Simulation summary

Within HSE06 ΔSCF on r²SCAN+rVV10 geometries, a C atom (in C11H13Hf; bonded to 3 H and Hf) of reacted HfCp2Me2 (split into C11H13Hf (on O) and CH3 (on Si)) on dried amorphous SiO2, with strained, exposed Si and 1.4 free OH per nm² (coverage 0.69 per nm²) (remark: its lab check passed, but had no case like this; one small patch, and a learned potential made the glass; the surface is metastable, as it has a lower form; other products may be lower) is found to have a C 1s core-level binding energy (CLBE, from the surface's pre-adsorption vacuum level, aligned to one measured peak) of 288.62 eV.